crystal & system & functional & widest F–Nb–Si angle [°] \\
\hline
gaseous Nb(SiH3)F4⁻ & doublet, anion of: tetrafluoro(silyl)niobium & ωB97X-D3(BJ) & 110 \\